crystal & case & method & remark & result \\
\hline
gaseous SiHCl & name: chlorosilylene & r²SCAN-D4//ωB97X-D3(BJ) & this method's mean absolute error is over its lab check's limit & ionization energy without geometry relaxation 9.21 eV; adiabatic electron affinity 1.37 eV \\
gaseous GaCp & name: (cyclopentadienyl)gallium & CCSD(T)//ωB97X-D3(BJ) & not checked against measurements & ionization energy without geometry relaxation 8.88 eV; adiabatic IE 8.26 eV \\
gaseous Lu(OH)2 & name: dihydroxolutetium & B2GP-PLYP-D3(BJ)//ωB97X-D3(BJ) & not checked against measurements & ionization energy without geometry relaxation 6.15 eV; adiabatic IE 6.11 eV; vertical electron affinity (VEA) 0.77 eV; adiabatic electron affinity 0.87 eV; anion VDE 0.85 eV \\
gaseous Ta(NMe2)4 & name: tetrakis(dimethylamido)tantalum & r²SCAN-D4//ωB97X-D3(BJ) & not checked against measurements & ionization energy without geometry relaxation 4.93 eV; adiabatic IE 4.18 eV \\
gaseous AsHF & name: fluorohydridoarsenic & B2GP-PLYP-D3(BJ)//ωB97X-D3(BJ) & not checked against measurements & ionization energy without geometry relaxation 9.29 eV; adiabatic IE 9.21 eV; vertical electron affinity (VEA) 1.02 eV; adiabatic electron affinity 1.14 eV; anion VDE 1.21 eV \\
gaseous BH2(NHMe) & name: (methylamino)borane & r²SCAN-D4//ωB97X-D3(BJ) & this method's mean absolute error is over its lab check's limit & ionization energy without geometry relaxation 10.11 eV \\
gaseous InClBr & name: bromochloroindium & PBE0-D3(BJ)//ωB97X-D3(BJ) & not checked against measurements & ionization energy without geometry relaxation 8.91 eV; adiabatic IE 7.98 eV; vertical electron affinity (VEA) 2.62 eV; adiabatic electron affinity 3.21 eV; anion VDE 3.57 eV \\
gaseous CH2FBr & name: bromofluoromethane & B2GP-PLYP-D3(BJ)//ωB97X-D3(BJ) & - & ionization energy without geometry relaxation 10.90 eV; adiabatic IE 10.73 eV \\
gaseous MoMe3 & name: trimethylmolybdenum & ωB97M-V//ωB97X-D3(BJ) & not checked against measurements & ionization energy without geometry relaxation 7.64 eV; adiabatic IE 7.43 eV \\
gaseous Sn(iPr)(NMe2) & name: (dimethylamido)(isopropyl)tin & ωB97M-V//ωB97X-D3(BJ) & not checked against measurements & ionization energy without geometry relaxation 7.64 eV; adiabatic IE 7.24 eV; vertical electron affinity (VEA) 0.31 eV; adiabatic electron affinity 0.57 eV; anion VDE 0.83 eV \\
gaseous LaO(OH) & name: hydroxooxolanthanum & B2GP-PLYP-D3(BJ)//ωB97X-D3(BJ) & not checked against measurements & ionization energy without geometry relaxation 8.60 eV; adiabatic IE 8.22 eV; vertical electron affinity (VEA) 0.64 eV; adiabatic electron affinity 0.66 eV; anion VDE 0.74 eV \\
gaseous Zn(OH) & name: hydroxozinc & r²SCAN-D4//ωB97X-D3(BJ) & not checked against measurements & ionization energy without geometry relaxation 8.93 eV; adiabatic IE 8.86 eV; vertical electron affinity (VEA) 1.38 eV; adiabatic electron affinity 1.47 eV; anion VDE 1.59 eV \\
gaseous GeMe3(OSiH3) & name: trimethyl(siloxy)germane & PBE0-D3(BJ)//ωB97X-D3(BJ) & not checked against measurements & ionization energy without geometry relaxation 9.60 eV; adiabatic IE 9.06 eV \\
gaseous Ir(CO)2 & name: dicarbonyliridium & PBE0-D3(BJ)//ωB97X-D3(BJ) & not checked against measurements & ionization energy without geometry relaxation 8.45 eV; adiabatic electron affinity 2.04 eV; anion VDE 2.57 eV \\
gaseous BHI & name: hydridoiodoboron & B2GP-PLYP-D3(BJ)//ωB97X-D3(BJ) & not checked against measurements & ionization energy without geometry relaxation 8.19 eV; vertical electron affinity (VEA) 0.43 eV; adiabatic electron affinity 1.02 eV; anion VDE 1.73 eV \\
gaseous AlF3(PMe3) & name: trifluoro(trimethylphosphine)aluminium & ωB97M-V//ωB97X-D3(BJ) & not checked against measurements & ionization energy without geometry relaxation 10.65 eV; adiabatic IE to a weakly bound cationic complex of fragments 9.04 eV \\
gaseous CuF(NH2) & name: amidofluorocopper & PBE0-D3(BJ)//ωB97X-D3(BJ) & not checked against measurements & ionization energy without geometry relaxation 10.00 eV \\
gaseous HfCp2Cl2 & name: dichlorobis(cyclopentadienyl)hafnium & PBE0-D3(BJ)//ωB97X-D3(BJ) & not checked against measurements & ionization energy without geometry relaxation 8.39 eV; adiabatic IE 8.16 eV; vertical electron affinity (VEA) 0.19 eV; adiabatic electron affinity 0.61 eV; anion VDE 0.94 eV \\
gaseous Nb(OH)3 & name: trihydroxoniobium & B2GP-PLYP-D3(BJ)//ωB97X-D3(BJ) & not checked against measurements; a ground state's spin is unsure & ionization energy without geometry relaxation 6.29 eV; adiabatic IE 6.24 eV \\
gaseous Mo(CO)(PH3) & name: carbonyl(phosphine)molybdenum & CCSD(T)//ωB97X-D3(BJ) & not checked against measurements; a ground state's spin is unsure; the neutral has a lower form & ionization energy without geometry relaxation 6.62 eV; vertical electron affinity (VEA) 0.87 eV; AEA with rearrangement upon electron attachment 2.36 eV \\
gaseous AsMe2(iPr) & name: isopropyldimethylarsine & B2GP-PLYP-D3(BJ)//ωB97X-D3(BJ) & - & ionization energy without geometry relaxation 8.37 eV; adiabatic IE 7.73 eV \\
gaseous Zr(SH)2 & name: bis(sulfanyl)zirconium & r²SCAN-D4//ωB97X-D3(BJ) & not checked against measurements; a ground state's spin is unsure & ionization energy without geometry relaxation 7.09 eV; adiabatic IE 6.79 eV; vertical electron affinity (VEA) 1.04 eV; adiabatic electron affinity 1.23 eV \\
gaseous Si(CH2tBu)Cl3 & name: trichloro(neopentyl)silane & r²SCAN-D4//ωB97X-D3(BJ) & not checked against measurements & ionization energy without geometry relaxation 9.98 eV; adiabatic IE 9.39 eV; anion VDE 2.55 eV \\
gaseous SiMe2(OEt) & name: ethoxodimethylsilicon & r²SCAN-D4//ωB97X-D3(BJ) & not checked against measurements & ionization energy without geometry relaxation 7.17 eV; adiabatic IE 5.99 eV; vertical electron affinity (VEA) 0.18 eV; adiabatic electron affinity 0.79 eV; anion VDE 1.42 eV \\